{"compound": "TlBaSrYCu2O7", "space_group": "Pm", "method": "r2SCAN shifted to the HSE06 gap", "long-wavelength refractive index": 2.31, "ion-clamped dielectric constant": 5.33, "n(589 nm)": 2.50, "zero-frequency electronic birefringence Δn(0)": 0.155, "Δn at 589 nm": 0.286, "threshold energy for direct absorption of 1 per micrometer [eV]": 2.85}
{"compound": "C₁₃H₁₆N₂O₅", "space_group": "P1̄", "method": "r2SCAN+rVV10 shifted to the HSE06 gap", "long-wavelength refractive index": 1.73, "ion-clamped dielectric constant": 3.01, "n(589 nm)": 1.78, "zero-frequency electronic birefringence Δn(0)": 0.274, "Δn at 589 nm": 0.331, "Abbe number Vd": 19}
{"compound": "Rb₂Pm₂PaS₆", "space_group": "C2/m", "method": "r2SCAN+rVV10 shifted to the HSE06 gap", "long-wavelength refractive index": 2.12, "ion-clamped dielectric constant": 4.48, "n(589 nm)": 2.40, "zero-frequency electronic birefringence Δn(0)": 0.192, "Δn at 589 nm": 0.619, "threshold energy for direct absorption of 1 per micrometer [eV]": 1.94}
{"compound": "Cs2KAt3", "space_group": "P-3m1", "method": "r2SCAN shifted to the HSE06 gap+SOC", "long-wavelength refractive index": 1.82, "ion-clamped dielectric constant": 3.31, "n(589 nm)": 1.89, "zero-frequency electronic birefringence Δn(0)": 0.007, "Δn at 589 nm": 0.008, "Abbe number Vd": 14}